DFT results

Formula & Symmetry & System & Method & Remark & Result \\
\hline
a 2-atom Pt cluster on bare TiN(100) & - & lowest flat-lying form & r2SCAN+rVV10 & - & shortest Pt-Pt distance in the cluster 2.54 Å; shortest adsorbate–Ti(surface) distance 2.57 Å; Bader charge transfer from the cluster to the support (positive when the cluster loses electrons) -1.23 e; net spin magnetization of the cluster by Hirshfeld partitioning 0.6 μB; binding energy of the cluster to the surface, relative to the free cluster in the same frozen geometry (positive if bound) 6.02 eV \\
Si2N2O & Cmc21 & Si vacancy defect, charge state -4 & r2SCAN & such values missed their lab check & N 1s XPS binding energy shift from the pristine host (initial-state approximation, one atom 1.2 Å away from the defect center) -5.46 eV; O 1s XPS binding energy shift from the pristine host (initial-state approximation, one atom 1.9 Å away from the defect center) -2.89 eV; N 1s XPS binding energy shift from the pristine host (initial-state approximation, one atom 1.9 Å away from the defect center) -2.81 eV; O 1s XPS binding energy shift from the pristine host (initial-state approximation, one atom 2.1 Å away from the defect center) -2.83 eV; N 1s XPS binding energy shift from the pristine host (initial-state approximation, one atom 2.7 Å away from the defect center) -4.70 eV; N 1s XPS binding energy shift from the pristine host (initial-state approximation, one atom 3.1 Å away from the defect center) -4.52 eV \\
GaF3(01-12) with a single GaF3 unit added & - & reaction Ga* + 3 F* + Sn(acac)2(g) → GaF2(acac)(g) + SnF(acac)(g) at the added Ga atom (originally bonded to 6 F), surface area of 2.01 nm² per cell & RPBE//r2SCAN+rVV10 & r2SCAN+rVV10 missed its lab check on which materials etch & overall reaction energy per removed atom -0.35 eV \\
Ru-Al compound RuAl & Pm-3m & freestanding 0.84 nm (110) film, 4-layer slab & r2SCAN & not checked against measurements; magnetic here, unlike the bulk, perhaps spuriously & per-atom excess energy E_exc vs. bulk (0 K) 0.475 eV/atom; excess energy per unit nominal surface area at 0 K 2.42 J m-2 \\
reaction SiF(NH2)2(g) + e⁻ → SiF(NH2)⁻(g) + NH2(g) & - & - & PBE0-D3(BJ)//ωB97X-D3(BJ) & not checked against measurements & E_th (thermochemical, 0 K) 2.75 eV \\
a-SiO2 with an OH site density of 4.1 sites/nm² & - & reaction O-H* + HfCl4 → O-HfCl3* + HCl at a full inhibitor layer of HCOOH (bound by HCOOH + OH* → CHO2* + H2O; 4.1 per nm²), less one molecule per cell,, 1.45 nm² periodic slab, gas held at 10 Pa & transition-state theory on HSE06-D3(BJ)//r2SCAN+rVV10 & not checked against measurements; one patch of a glass that a learned potential made; the slab has a lower form; with estimated vibrations & lg(r_net / s⁻¹) per site, competing pathways excluded, T = 150 °C 3.8; lg(r_net / s⁻¹) per site, competing pathways excluded, T = 250 °C 3.1; lg(r_net / s⁻¹) per site, competing pathways excluded, T = 350 °C 2.5 \\
wurtzite GaN with 29.2% Sc on the cation sublattice & - & zero pressure, one Ga34Sc14N48 SQS & r2SCAN+rVV10 & - & mean Ga charge state from Bader partitioning, positive for electron loss 1.65 e; mean Sc charge state from Bader partitioning, positive for electron loss 1.89 e; mean N charge state from Bader partitioning, positive for electron loss -1.72 e \\
gas-phase ligand-exchange reaction SiBr4 + AlH(CH3)2 → SiHBr3 + Al(CH3)2Br & - & - & transition-state theory with Eckart tunneling on ωB97M-V//ωB97X-D3(BJ) & not checked against measurements; overstated, as the saddle lies below the reactants & common logarithm of the high-pressure limiting rate coefficient in cm³ molecule⁻¹ s⁻¹ at 100 °C -14.9; common logarithm of the high-pressure limiting rate coefficient in cm³ molecule⁻¹ s⁻¹ at 200 °C -14.9; common logarithm of the high-pressure limiting rate coefficient in cm³ molecule⁻¹ s⁻¹ at 300 °C -14.9; common logarithm of the high-pressure limiting rate coefficient in cm³ molecule⁻¹ s⁻¹ at 400 °C -14.9 \\
clean Ru(0001) & - & HfCl4 adsorbed on a full inhibitor layer of butylamine (bound by BuNH2 → C4H10N* + ½ H2; 2.5 per nm²), less one molecule per cell,, A = 1.57 nm² per cell & transition-state theory on optB88-vdW//r2SCAN+rVV10 & not checked against measurements; with estimated vibrations & Arrhenius activation energy of molecular desorption at 250 °C 2.60 eV; log10[k_des,mol (s⁻¹)] at 150 °C -13.4; log10[k_des,mol (s⁻¹)] at 250 °C -7.5; log10[k_des,mol (s⁻¹)] at 350 °C -3.4 \\
a free-standing (100) film of 6 cation layers cut from polar orthorhombic (Pca21) ZrO2 & - & polar axis c, with 2 HCl taken up on each face per 26 Å² cell & r2SCAN+rVV10 & not checked against measurements & surface stress f along the 5.06 Å cell axis (f > 0 for tension) -4.49 N/m; tension-positive surface stress at right angles to the cell's 5.06 Å side -4.70 N/m; magnitude of the surface stress f_xy (x along the 5.06 Å cell edge) 1.36 N/m \\
Al-W compound Al5W & P6322 & - & RPBE + Boltzmann transport & the same calculation in r2SCAN missed its lab check & ρ_ph along the a axis at 373 K 14.1 μΩ-cm; ρ_ph along the c axis at 373 K 22.0 μΩ-cm; phonon-limited electrical resistivity at 373 K, averaged over directions 16.0 μΩ-cm \\
pair of neutral Ru and Re atoms in vacuum & - & collision: head-on, energy: CM frame, electronic state: lowest found & scalar-relativistic ωB97M-V & not checked against measurements & classical turning point at 300 eV 0.947 Å; classical turning point at 1000 eV 0.721 Å; classical turning point at 3000 eV 0.531 Å \\
Hf2Si2O5N2 in non-crystalline form & - & reaction Hf-N + H2O → Hf-OH + H-N of one molecule with one Hf-N bond, on average for 3 bonds taken as representative & r2SCAN on r2SCAN+rVV10 geometries & the same calculation in r2SCAN+rVV10 missed its lab check on reaction energies; a learned potential made the glass; the search is unsure in glasses with a metal; many such bonds gave no path; at some sites the attacked bond doesn't fully break & ΔE_r with respect to the isolated gas molecule and the empty glass host (exothermic if < 0) 0.48 eV \\
beta-Si3N4 (0001) (clean surface) & - & Cl atom (bonded to Hf, and to Si of the surface; one of 3 alike) of intact adsorbed HfCl4, coverage 0.67 × 10¹⁴ cm⁻² & HSE06 ΔSCF on r2SCAN+rVV10 geometries & not checked against measurements; the surface is metastable, as it has a lower form; partly dissociated, with a bond stretched by over 18% & Cl 2p3/2 CLS vs. Hf-bonded Cl in gas-phase HfCl4 -0.83 eV \\
Ti & P63/mmc & C in an interstitial position, lowest-energy site, C coordinated by 6 Ti, C from CH4 with H2 released & RPBE on rescaled r2SCAN geometries & the same calculation in r2SCAN missed its lab check on heats of solution & dissolution energy neglecting zero-point vibrations -0.25 eV; solution energy including r2SCAN zero-point energy -0.79 eV \\
CrB-type NbB & Cmcm & - & RPBE + Boltzmann transport & the same calculation in r2SCAN missed its lab check & a-axis electron mean free path at 295 K, ρλ/ρ_ph 14.7 nm; electron mean free path in the b direction at 295 K, as the ρλ product over the electron-phonon resistivity 14.2 nm; EMFP at 295 K, ∥ c (ρλ product / phonon-limited resistivity) 14.7 nm; current-weighted average electronic mean free path in the a direction at 295 K 16.1 nm; b-axis electron mean free path at 295 K (current-weighted average) 15.5 nm; λ_e along c (current-weighted, T = 295 K) 15.9 nm \\
amorphous indium gallium zinc oxide with an atomic ratio of In:Ga:Zn = 2:1:1 & - & metal atom (of those within 4 Å) whose 1s level changes most at an O vacancy (charge +2) & r2SCAN ΔSCF & not checked against measurements; a learned potential made the glass; without the cell's charged background, about 0.2 eV higher per unit of positive charge; some sites aren't minima in HSE06; most sites include a lasting rearrangement of the glass & Zn 2p XPS binding-energy shift from the element's average in the defect-free film (mean over 9 Zn-occupied sites) 0.31 eV; Zn 2p binding energy minus its mean value in the defect-free film (minimum over 9 Zn sites) 0.12 eV; Zn 2p binding energy minus its mean over Zn atoms in the defect-free film, highest of 9 sites where the atom in question is Zn 0.56 eV \\
antipolar orthorhombic (Pbca) HfO2 with Ce on 6.25% of the cation sites & - & clamped to the polar phase's (111) plane at +1% biaxial strain, in its own lowest orientation, one quasi-random Hf30Ce2O64 cell & HSE06 on r2SCAN+rVV10 geometries & not checked against measurements & offset of the highest occupied level from that of the polar Pca2_1 film, aligned at the anions -0.09 eV; conduction band minimum relative to that of the polar Pca21 film (aligned at the anions) -0.02 eV \\
(O2)_i in amorphous In–Ga–Zn–O (In:Ga:Zn = 3:1:2) & - & void-edge site that at charge 0 holds triplet O2 bound end-on to Zn, O–Zn = 2.45 Å, distal O not bonded to a metal, Fermi energy at the conduction band bottom, O2 gas as reference & HSE06 & a learned potential made the glass; not checked against measurements, and a related check on crystals missed; without dispersion; one site in one model; includes a lasting rearrangement of the glass & formation energy in charge state -1 0.97 eV \\
Σ5 (001) twist grain boundary in C11b MoSi2 & - & - & r2SCAN & - & nearest-neighbour Mo–Mo spacing (minimum) 3.15 Å; shortest Mo-Si contact 2.50 Å; nearest-neighbour Si–Si spacing (minimum) 2.21 Å \\
the reaction AlH2I* → AlHI* + H* on Al/Ir-terminated IrAl(110) & - & - & harmonic transition-state theory on r2SCAN+rVV10//rev-vdW-DF2 & the same calculation in rev-vdW-DF2 missed its lab check on barriers & log10 of the probability of reaction per surface impingement from the gas at 300 °C 0.0 \\
gas-phase reaction Ru(allyl)2(CO)2 + NH3 → Ru(allyl)(NH2)(CO)2 + propene & - & - & ωB97M-V//PBE0-D3(BJ) & not checked against measurements; the saddle lies below the separated products; the barrier from the reactants' complex may be much higher & one-step enthalpic barrier at 298 K, measured from the isolated reactants 77.9 kJ mol⁻¹; ΔG^‡ at 298 K, 1 bar for one step, referenced to isolated reactants 124 kJ mol⁻¹; ΔG^‡ at 500 K, 1 bar for one step, referenced to isolated reactants 156 kJ mol⁻¹; ΔG^‡ at 700 K, 1 bar for one step, referenced to isolated reactants 188 kJ mol⁻¹ \\
gas-phase dipolar dissociation e⁻ + Co(C2H4)2 → Co(C2H4)⁻ + C2H4⁺ + e⁻ & - & - & PBE0-D3(BJ)//ωB97X-D3(BJ) & not checked against measurements; a ground state's spin is unsure & E_th (thermochemical, 0 K) 11.54 eV \\
bond-breaking step that turns adsorbed AlCl2F into adsorbed AlCl2 plus fluorine adatom on Al/Rh-terminated RhAl(110) & - & - & harmonic transition-state theory on rev-vdW-DF2 & this method missed its lab check on barriers & log10 k_f(200 °C) in s⁻¹ 5.5; log10 k_f(300 °C) in s⁻¹ 6.9; log10 k_f(400 °C) in s⁻¹ 7.9; log10 of the reverse rate constant in s⁻¹ at 300 °C, per site at unit coverages 11.0; log10 of the probability of reaction per surface impingement from the gas at 300 °C 0.0 \\